| formula | space group | case | theory | result |
|---|---|---|---|---|
| L12 PtNi3 | Pm-3m | on the lattice of MnNi3 | SCAN | density of states N(E) averaged over approximately E_F ± 0.2 eV 1.156 states/eV per atom; average Fermi velocity 2.992 10⁵ m/s; spin polarization near E_F -72.47 %; maximum local spin moment 0.861 μ_B |
| TiSn3S4Te4 | R3m, no. 160 | -1.6% biaxial strain in the (0001) plane | DFT (PBEsol) | density of states N(E) averaged over approximately E_F ± 0.4 eV 0.403 states/eV per atom; E_strained − E_unstrained 2.449 meV atom⁻¹; avg. in-plane stress (+ = tension) -0.702 GPa |